First-principles data

| Crystal | Space group | Theory | N(EF) including spin-orbit coupling [per eV per atom] |
|---|---|---|---|
| La2Rh4Ga3Sn intermetallic | P-4m2, tetragonal | DFT-r2SCAN | 0.52 |